Computed values

1. Hf2Si2O5N2 with an amorphous structure, reaction Hf-O + HCl → Hf-Cl + H-O of one molecule with one Hf-O bond, at one 2.04 Å bond picked for a low transition state, with the attacked Hf bonded to 2 N and 3 O, and the leaving O to 3 Hf at angles of 100° and 143° to the bond: r²SCAN+rVV10 (remark: a learned potential made the glass; the molecule splits at another bond first; the attacked bond doesn't fully break) ΔZPE of reaction (vs. free molecule + bare glass) 0.15 eV
2. amorphous InGaZnO_x (In/Ga/Zn molar ratio 1/4/1), O atom (bonded to 2 Ga and 1 Zn; to 1 In, 2 Ga and 1 Zn without the defect; 2.42 Å from the defect) at interstitial H (charge +1; as a hydroxyl; nearest metals Zn at 2.5 Å, Ga at 2.6 Å, In at 2.6 Å, Ga at 2.8 Å and Ga at 2.8 Å): HSE06 on r²SCAN geometries (remark: such values missed their lab check; a learned potential made the glass; includes a lasting rearrangement of the glass) ¹⁷O QCC (C_Q) 3.26 MHz
3. amorphous SiO2 with 4.1 OH per nm², reaction O-H* + O-Pd(acac)* → (O)2Pd* + Hacac (later ligand exchange; following O-H* + Pd(acac)2 → O-Pd(acac)* + Hacac; the grafted Pd is bonded to one O and one OH of the surface), 1.45 nm² cell: HSE06-D3(BJ)//r²SCAN+rVV10 with a ωB97M-V cluster correction (remark: r2SCAN+rVV10 missed its lab check on barriers; may be largely strain; one patch of a glass that a learned potential made) E_a from the initial state of the path 1.06 eV, ΔE‡_rev (adsorbed products → TS) 0.22 eV
4. C (Fd-3m), S on C's site next to interstitial C, charge +1, spin 1/2, about C1 symmetry, nucleus: C with 4 C at 1.47 to 1.60 Å, 2.16 Å from the atom with the most spin: DD-PBE0 on HSE06 geometries isotropic ¹³C hyperfine coupling constant 67.0 MHz, axial component b of the carbon-13 hyperfine tensor (A∥ = a + 2b) 5.70 MHz, site spin magnetisation (Voronoi-cell integration) 0.044 electrons
5. corundum (aluminium oxide), point defect Cu_{i}, net spin 0 μB at charge +1 and 1 μB at charge 0: HISS (remark: one charge is never the lowest (negative U)) mass-weighted structural difference ΔQ = (Σ m_i ΔR_i²)^½ between charge states +1 and 0 2.89 amu^½ Å, maximum atomic displacement between charge states +1 and 0 0.29 Å
6. monoclinic ZrO2 (P21/c), Al on Zr's site next to C on O's site, charge +3, on the O site with 3 Zr at 2.05 to 2.16 Å, atom: O with 1 C at 1.27 Å and 2 Zr at 2.18 to 2.37 Å, 1.3 Å from the defect: r²SCAN ΔSCF (remark: such values missed their lab check) oxygen 1s core-electron binding energy minus its value at the same site in the defect-free lattice 3.39 eV, O 1s XPS chemical shift vs. the mean of all oxygen sites in the defect-free crystal 3.16 eV, O 1s initial-state CLS vs. the equivalent site in defect-free bulk 2.73 eV, final-state contribution to the O 1s core-level shift relative to the same site in the perfect crystal 0.66 eV
7. [Co(C2H8N2)(H2O)4]³⁺(aq) + C2H8N2(aq) ⇌ [Co(C2H8N2)2(H2O)2]³⁺(aq) + 2 H2O, ligand, in any protonation state: ethylenediamine: DLPNO-CCSD(T)/CBS//B3LYP-D4 plus ωB97M-V/SMD solvation with no outer waters (remark: the same calculation in ωB97M-V/SMD missed its lab check; the method's mean absolute error on like measurements is 9.5 log units) decadic logarithm of the complexation constant at 25 °C 26.3
8. 4H-carborundum (P6_3mc), Mg_{Si}-P_{C} pair, 4H polytype, charge 0, Cs but nearly C3v symmetry, local vibrational mode: the highest of 4, mostly of atoms other than the defect's Mg: RPBE at r²SCAN's lattice (remark: may lie within the host's longitudinal optical band) ω_harm 950 1/cm
9. a bilayer of SnSSe (S-Sn-Se from the bottom) on ZrSe2 with its upper layer shifted 5/12 of the cell's long diagonal from AbC CbA stacking, sites lettered from the bottom, anions in capitals, strained to a common lattice, AbC AcB is at 1/3: r²SCAN+rVV10 (remark: not checked against measurements) total energy minus that of the AbC AcB-stacked structure 10.80 meV per unit cell, interlayer spacing d (between the facing atomic planes) 3.123 Å, electrostatic potential step Δφ across the slab (vacuum above minus below) 317.7 mV
10. the reaction Ru(dmbd)(CO)3* → Ru(CH3C(CH)C(CH2)CH3)(CO)3* + H* on Ru(10-15) precovered with 11.8 H per nm², 1.69 nm² cell, dmbd: 2,3-dimethylbutadiene: harmonic transition-state theory on RPBE//rev-vdW-DF2 (remark: may be too fast, as any rise to the separated fragments isn't counted) log10(s_r) at 300 °C, with s_r the reactive sticking coefficient without blocking by the layer -20.1
11. Cl at the coincidence interface of Ru(0001) with Ta-terminated WC-type TaN(0001), substituting for Ru 0.8 Å from the interface plane, one solute atom per 1.01 nm², matched at 16:13 surface cells, rotated by 13.9°, TaN strained by 2.2% and 2.2%: r2SCAN meta-GGA (remark: not checked against measurements; an idealized interface, with no sites tried inside the TaN) segregation energy ΔE_seg from a bulk Ru substitutional site (negative if bound) -1.04 eV
12. reaction AlH(dmap)* → Al(dmap)* + H* on Al/Cu-terminated η2-CuAl(001) (axes b < c < a), dmap: 1-dimethylamino-2-propoxide: harmonic transition-state theory on optB88-vdW//rev-vdW-DF2 (remark: the same calculation in rev-vdW-DF2 missed its lab check on barriers) 200 °C forward rate constant, log10(k/s⁻¹) 5.9, 300 °C forward rate constant, log10(k/s⁻¹) 7.2, 400 °C forward rate constant, log10(k/s⁻¹) 8.1, log10 of the reverse rate coefficient in s⁻¹ per surface site at 300 °C, for unit coverages of the reacting species 9.1